DFT results

According to r2SCAN+rVV10, orthorhombic Ta2NbMoS8 (space group Pmm2, no. 25) has an average Bader volume per Ta atom of 12.3 Å3, an average Bader volume per Nb atom of 12.4 Å3, an average Bader volume per Mo atom of 13.1 Å3 and an average Bader volume per S atom of 22.8 Å3. According to r2SCAN, orthorhombic Fe3AuO (space group Cmcm, no. 63) has an average Bader volume per Fe atom of 11.0 Å3, an average Bader volume per Au atom of 19.7 Å3 and an average Bader volume per O atom of 9.8 Å3. At the r2SCAN+rVV10 level, monoclinic SnTe2Se6 (space group C2/m, no. 12) shows an average Bader volume per Sn atom of 17.1 Å3, an average Bader volume per Te atom of 21.9 Å3 and an average Bader volume per Se atom of 30.9 Å3. At the r2SCAN level, tetragonal LaPd2Si2 (space group P4/nmm, no. 129) shows an average Bader volume per La atom of 20.7 Å3, an average Bader volume per Pd atom of 20.1 Å3 and an average Bader volume per Si atom of 15.5 Å3. At the r2SCAN level, tetragonal Sr2RuRh3Si4 (space group P-4m2, no. 115) shows an average Bader volume per Sr atom of 17.3 Å3, an average Bader volume per Ru atom of 20.3 Å3, an average Bader volume per Rh atom of 20.3 Å3 and an average Bader volume per Si atom of 16.3 Å3. According to r2SCAN, MgIr2Al (space group P4/mmm) has an average Bader volume per Mg atom of 4.5 Å3, an average Bader volume per Ir atom of 23.2 Å3 and an average Bader volume per Al atom of 4.7 Å3. According to r2SCAN, Ir3Ge4 (space group C2/m) has an average Bader volume per Ir atom of 19.9 Å3 and an average Bader volume per Ge atom of 15.8 Å3. At the r2SCAN level, Ni3Sb5Te (space group P2/m) shows an average Bader volume per Ni atom of 13.9 Å3, an average Bader volume per Sb atom of 24.9 Å3 and an average Bader volume per Te atom of 26.9 Å3. According to r2SCAN+U, Rb2NpI2Br4 (space group I4/mmm) has an average Bader volume per Rb atom of 33.0 Å3, an average Bader volume per Np atom of 19.8 Å3, an average Bader volume per I atom of 52.9 Å3 and an average Bader volume per Br atom of 42.9 Å3. According to r2SCAN, Co3Ir (space group Cmmm) has an average Bader volume per Co atom of 10.6 Å3 and an average Bader volume per Ir atom of 16.4 Å3. According to r2SCAN+rVV10, Ta3WTe2S6 (space group Imm2) has an average Bader volume per Ta atom of 13.4 Å3, an average Bader volume per W atom of 13.8 Å3, an average Bader volume per Te atom of 30.3 Å3 and an average Bader volume per S atom of 23.4 Å3. According to r2SCAN, Sc2(CN2)3 (space group C2/m) has an average Bader volume per Sc atom of 9.2 Å3, an average Bader volume per C atom of 5.2 Å3 and an average Bader volume per N atom of 14.4 Å3.